First-principles data

In4SnO8 [C2/m], neutral In vacancy (4-fold site), 26-atom cell | optB88-vdW | net spin magnetization integrated over the cell 3 Bohr magnetons | largest single-site spin moment (m_max) 0.777 Bohr magnetons
AgGaSe2O8 [C2/m], neutral Ag_{Ga} center, supercell of 48 atoms | DFT (LDA) (remark: doubtful: the moment doesn't fit the electron count, so bands are partly filled on this k-mesh) | net spin magnetization integrated over the cell 1.831 Bohr magnetons | largest single-site spin moment (m_max) 0.505 Bohr magnetons